DFT results

When CClNPbS in P2_1/m is calculated with rev-vdW-DF2, the avg. distance from Pb to its 11 NNs is 3.138 angstrom.